Crystal & Symmetry & Case & Theory & Remark & Formation energy relative to that of In's most stable site (extreme Co-rich limit, where a native defect costs no energy) [eV] & Formation energy relative to that of In's most stable site (extreme Si-rich limit, where a native defect costs no energy) [eV] & Formation energy relative to that of In's most stable site (chemical potentials midway between their two extremes) [eV] \\
\hline
cubic cobalt disilicide & Fm-3m, #225 & additional atom of indium, kick-out configuration on an Si site & RPBE & not checked against measurements; a lower pair with a displaced host atom isn't counted & 1.39 & 0.94 & 1.16 \\